Na2MnCoAs2 in P-4m2, tetragonal / GGA-PBE (remark: doubtful) / average volume per atom: 19 Å³/atom
Sc3AlO6 in R3 / LDA / average volume per atom: 10 Å³/atom
Pb4SnS3Te2 in I4mm, tetragonal / r²SCAN / average volume per atom: 30 Å³/atom
Sr2ZrNbO6 in P4/mmm, at 8 GPa / GGA-PBE / average volume per atom: 13 Å³/atom
Cd3BiNAs2 in P-6m2, hexagonal, at 6 GPa / r²SCAN / average volume per atom: 24 Å³/atom
LaBiAl2O6 in P-3m1, trigonal / revTPSS / average volume per atom: 13 Å³/atom
Sn3S2Se in Immm, orthorhombic / GGA-PBEsol / average volume per atom: 24 Å³/atom
Pb2MgSeTe2 in I4mm, tetragonal / r²SCAN / average volume per atom: 30 Å³/atom